RuPt (space group I41/amd, no. 141) by HSE12s+SOC => calculated E_g 0.00 eV
TeICl (space group P1) by DD-RSH-CAM => calculated E_g 1.60 eV
Mg4SnC2Sb (space group P-6m2, no. 187) by BEEF-vdW => calculated E_g 0.00 eV
ZrNbTi2N4 (space group Pmm2, no. 25) by LDA => calculated E_g 0.00 eV